Computed values

We ran optB86b-vdW on the neutral Sr vacancy (V(Sr)) (site 2 of 2) in Sr3Al2MoO9 (P-3m1) (45-atom supercell, elemental reference states) (remark: doubtful: it includes the strain energy of another functional's geometry) and found that its formation energy is 8.42 eV.

When cubic antiperovskite copper palladium nitride is calculated with sX-LDA, the density of states within about 0.4 eV of the Fermi level is 0.040 states/eV per atom.

When a (110) slab of Pd2AuCu3 (P4/mmm) (6.4 Å thick layer) is calculated with SOGGA (remark: doubtful: it includes the strain energy of another functional's geometry), the surface energy is 1.69 J/m².

When a (110) slab of Al2AsBi (I-42d) (4.3 Å thick layer) is calculated with TPSS, the ionization potential is 5.10 eV.

We ran GGA-PBEsol on Cu replacing Rh (Cu(Rh)) in MnRhP (P31m) (1-in-9 replacement) and found that its substitution energy is 1.10 eV.

We ran MACE-MPA-0 (machine-learned potential) on the neutral Zr vacancy (Vac(Zr)) (site 2 of 2) in ordered Hf0.5Zr1.5VN3 (P-1) (24-atom supercell, elemental reference states) and found that its formation energy is 3.47 eV.

We ran r2SCAN+D3(BJ) on Cl substituting for S (site 3 of 4) in WSnS4 (P-3m1) (1 in 24) and found that its substitution energy is 1.20 eV.

When Ti2Pt9Ge (P4/mmm) is calculated with r²SCAN, the lattice constant a is 3.919 Å and the lattice constant c is 11.82 Å.

When a (11-20) slab of ordered In0.25Al0.75As0.5Sb0.5 (R3m) (8.5 Å thick layer) is calculated with LDA, the ionization potential is 5.13 eV.

When a neutral Ru-on-Si antisite (11-fold site) in Ru2Ni5Ge2Si2 (P3m1) (33-atom cell, from the pure elements) is calculated with r²SCAN, the formation energy is 2.64 eV.

We ran HSE on In2Ga2As3Sb (Fmm2) and found that its theoretical widest gap near the Fermi level is 0.398 eV and its theoretical gap between filled and empty levels is 0.398 eV.

We ran r2SCAN+SOC on the (110) surface of CrFeSi (F-43m) (5.6 Å film) (remark: doubtful) and found that its net magnetic moment is 0.85 μB per atom.

When Ge substituting for Al (next to 4 Al, 2 Ir and 6 Pt) in IrPt2Al3 (Fmmm) (1 in 12) is calculated with OFR2 (remark: doubtful: it includes the strain energy of another functional's geometry), the substitution energy is 2.05 eV.

When BaSr7Pb2Te10 (Amm2) is calculated with r²SCAN, the mean electron effective mass is 0.20 electron masses.

When ordered GaP0.25As0.5Sb0.25 (P-4m2) is calculated with GFN1-xTB (tight binding), the volume is 24.8 Å³ per atom.

We ran r²SCAN on Li substituting for Cu (site 2 of 3) in Ca2MgCu4Ga3 (C222) (1 in 12) and found that its lattice constant a is 5.930 Å, its lattice constant b is 5.952 Å, its lattice constant c is 10.32 Å, its mean distance from the doped site to its 4 nearest neighbours is 2.521 Å and its change in volume per atom is 0.792 %.

When a neutral Cu-on-Au antisite (next to 2 Cu and 6 Sn) in Au2CuSn3 (P312) (36-atom cell, from the pure elements) is calculated with SCAN+rVV10 (remark: doubtful: it includes the strain energy of another functional's geometry), the formation energy is 0.59 eV.

We ran r2SCAN+D4 on a (100) slab of Cs2CuAuI6 (I4/mmm) (12.1 Å thick layer) (remark: doubtful: it includes the strain energy of another functional's geometry) and found that its surface energy is 0.14 J/m².

When a nanosheet of ordered PtS0.5Te1.5 (C2/m) (thickness of 2 layers) is calculated with HSE06+D3(BJ), the theoretical band gap is 0.24 eV.

When CoSeS (P213) is calculated with GGA-PBEsol, the volume is 14.3 Å³ per atom.

When undoped GaSb (F-43m) is measured, the band gap is 0.73 eV (298 K). When B replacing Ga (B(Ga)) in gallium(III) antimonide (1-in-16 replacement) is calculated with HSE, the theoretical widest gap near the Fermi level is 0.794 eV and the theoretical gap between filled and empty levels is 0.794 eV.

We ran HSE on Ga6NP2As3 (Pm) and found that its theoretical gap between filled and empty levels is 0.133 eV.

When Pb replacing Ga (Pb(Ga)) in Mg2GaSbN4 (Pmn21) (1-in-4 replacement) is calculated with GGA-PBEsol, the substitution energy is 3.42 eV.

When a neutral Pt vacancy (site 4 of 4) in HfPt4Se9Te (P3m1) (45-atom cell, from the pure elements) is calculated with LDA (remark: doubtful: it includes the strain energy of another functional's geometry), the formation energy is 3.35 eV.